Computed values

Calculations on Mn3Fe2W(PO4)6 (P1) with r2SCAN+U yield an energy of formation of -2.25 eV/atom.
With HSE06 hybrid DFT, we obtain for C18H15Cl6NO5 (P1) a computed least direct gap of 4.05 eV and a computed band gap with spin-orbit coupling of 4.04 eV.
With r2SCAN+rVV10, we obtain for K2VSe3 (P-1) an energy above hull of 11 meV/atom, a cohesive energy of 3.70 eV/atom and a density of 3.37 g/cm³.
Calculations on Fe2SrP2 (I4/mmm) with r2SCAN meta-GGA (remark: metallic, and in good metals electrons carry most of the heat) yield a bulk over shear modulus of 1.40, a longitudinal sound speed of 4.98 km/s, a transverse sound speed of 3.01 km/s, a mean sound speed of 3.33 km/s, a Debye temperature of 380 K and a minimum lattice thermal conductivity of 0.90 W/(m K).
Calculations on SrAg3F6 (Cmmm) with r2SCAN meta-GGA yield a volume of 16.9 Å³/atom.
With r2SCAN meta-GGA, we obtain for CsGaH4 (Pnma) an electron density of states mass of 0.80 m_e, an effective density of conduction states at 300 K of 1.8e+19 per cm³, a distance to the next conduction band of 0.31 eV, a hole mass of 3.9 m_e, a hole density of states mass of 5.3 m_e and an effective density of valence states at 300 K of 3e+20 per cm³.
With r2SCAN meta-GGA, we obtain for WTa (Cmme) an elastic constant (C11) of 395 GPa, an elastic constant (C12) of 177 GPa, an elastic constant (C13) of 198 GPa, an elastic constant (C22) of 374 GPa, an elastic constant (C23) of 182 GPa and an elastic constant (C33) of 401 GPa.
Calculations on K2S3 (Cmc2_1) with r2SCAN+rVV10 shifted to the HSE06 gap yield a refractive index at long wavelengths of 2.01, an electronic permittivity of 4.05, a refractive index at 589 nm of 2.12, a birefringence at long wavelengths of 0.398, a birefringence at 589 nm of 0.490 and an onset of direct absorption at 1 per μm of 2.52 eV.
With r2SCAN meta-GGA, we obtain for Ti12Zr6O (R-3m) a colour CIELAB (L*) of 82, a colour CIELAB (a*) of 0.00, a colour CIELAB (b*) of 2 and a colour CIELAB (C*) of 2.
With r2SCAN meta-GGA, we obtain for Zn6TiZr (P-6m2) a wavelength (dip in reflectance) of 600 nm and a reflectance (dip in reflectance) of 47 %.
With r2SCAN meta-GGA, we obtain for Zn3Sc2 (Cmcm) a resistivity times mean free path along worst axis of 71.0 ×10⁻¹⁶ Ω m².
Calculations on Ga3AgY (I4mm) with r2SCAN meta-GGA yield a field gradient Vzz (Y) of 4.84 ×10²¹ V/m², a field gradient's asymmetry (Y) of 0.00, a field gradient Vzz (Ag) of -4.58 ×10²¹ V/m² and a field gradient's asymmetry (Ag) of 0.00.